r2SCAN+rVV10 gives the AlN(10$\bar{1}$0) [P6$_{3}$mc]/MgO(100) [Fm$\bar{3}$m] interface, fit 2 a work of separation of 1.37 J/m², a shortest distance across of 1.87 Å and an interface dipole of 1.88 eV.

r2SCAN+rVV10 predicts that P212121 BaSiO3(001) on P-3m1 CaMg2Bi2(10-11) has a work of separation of 0.777 J/m², a shortest distance across of 1.94 Å and an interface dipole of -2.11 eV.

r2SCAN+rVV10 predicts that the RbO(011) [Immm]/Al$_{2}$O$_{3}$(01$\bar{1}$2) [R$\bar{3}$c] interface, fit 2 has a work of separation of 0.346 J/m², a shortest distance across of 2.81 Å and an interface dipole of -0.699 eV.

r2SCAN+rVV10 predicts that the Sn(100) [I4$_{1}$/amd]/Pt$_{2}$Si(100) [I4/mmm] interface, fit 2 has a work of separation of 1.84 J/m², a shortest distance across of 2.74 Å and a contact potential of -1.16 eV.